Calculated properties

r2SCAN ΔSCF on r2SCAN+rVV10 geometries predicts that an N atom (bonded to 2 C and Hf; one of 2 alike) of intact adsorbed Hf(NMe2)4 on p(2×1)-O/Mo(110) (0.5 ML, threefold hollow) (0.89 nm⁻² coverage) (remark: its lab check passed, but had no case like this; partly dissociated, with a bond stretched by over 18%; at best metastable, as a reacted form is lower; the hole is probably overscreened in this small cell) has a N 1s core-level binding energy relative to E<sub>F</sub> (calibrated against one experimental peak) of 397.96 eV.

rev-vdW-DF2 gives single Ru atom on suspended single-layer 1H-TaS<sub>2</sub> with one V_S in the top face (at the preferred binding site) a height above the mid-plane of the sheet of 0.96 angstrom, a q<sub>Bader</sub>(Ru) of -0.25 e, a Hirshfeld atomic spin moment, Ru of 0.00 μB, a total magnetization of 0 μB, a nearest-neighbour Ru–S distance of 2.37 angstrom and a nearest-neighbour Ru–Ta distance of 2.49 angstrom.

HSE06 on r2SCAN+rVV10 geometries predicts that hexagonal MoS<sub>2</sub> (2H, P63/mmc) with 12.5% Re occupancy of the Mo site (2.3×10²¹ Re atoms/cm³) (ordered uncharged dopants in a bulk layered crystal, r2SCAN+rVV10-optimized lattice of the undoped material, spin-orbit effects ignored) (remark: this method missed its lab check) has a calculated change in E<sub>g</sub> with doping (host-like valence edge to host-like conduction edge) of -0.071 eV.

HSE06 on r2SCAN geometries predicts that an H that isn't a hydroxyl's at an O vacancy holding one H (charge 0; with one electron trapped on metals) in InGaZnO<sub>4</sub> (amorphous, low density, 5.24 g/cm³) (remark: not checked against measurements; a learned potential made the glass; such forms are almost never the stable ones; some sites may ionize in a larger cell; some sites aren't minima in HSE06) has an average isotropic ¹H HFCC for 14 sites of 48 MHz, a minimum isotropic ¹H hyperfine coupling constant over 14 sites of 4 MHz, an isotropic part of the ¹H hyperfine tensor (highest value among 14 sites) of 138 MHz and a standard deviation (1σ) of the ¹H isotropic hyperfine coupling constant over 14 sites of 42 MHz.